Calculated properties

Task: estimate the DFT (LDA) result for neutral W on the S site (W_S) in WSSe in P-6m2, no. 187 (24-atom cell) (remark: doubtful: the moment doesn't fit the electron count, so bands are partly filled on this k-mesh).
Answer: total spin magnetic moment of the cell 1.629 Bohr magnetons and highest spin magnetic moment among all atomic sites 0.847 Bohr magnetons

Task: estimate the DFT-PBEsol result for a neutral Rh-on-Ga antisite in Rh5Ga2As in Pbam (32-atom cell).
Answer: DOS within ~0.4 eV of E_F 0.730 states/eV per atom

Q: What does DFT (r2SCAN) give for the (111) surface of cubic BaCl2 in Fm-3m, no. 225 (8.5 Å film)?
A: The ionization energy is 7.4 eV.

Q: What does rev-vdW-DF2 give for Pb substituting for Bi in BiBr3 in C2/m (1 in 8) (remark: doubtful: the moment doesn't fit the electron count, so bands are partly filled on this k-mesh)?
A: The calculated width of the largest electronic gap close to E_F is 2.301 eV and the calculated electronic gap between occupied and empty levels is 0.000 eV.

Task: estimate the DFT (LDA) result for the (001) surface of MnNi2Ge2 in Cmcm (14.4 Å film) (remark: doubtful).
Answer: nearest-neighbor distance averaged over all atoms 2.298 Å, distance between the top and bottom atomic planes of the slab 12.42 Å and smallest interatomic separation 2.247 Å

Q: What does DFT-PBEsol give for the (100) surface of Hg5Se4Te in I-4m2, no. 119 (8.8 Å film)?
A: The calculated direct gap E_g,dir is 0.459 eV.

Task: estimate the DFT (LDA) result for the (11-20) surface of Ga2Al3As5 in R3m, no. 160 (6.1 Å film).
Answer: ionization energy 5.3 eV

Task: estimate the DFT-PBEsol result for the (010) surface of HfZrSi2 in Pmc2_1, no. 26 (10.5 Å film).
Answer: surface formation energy 2.5 J/m2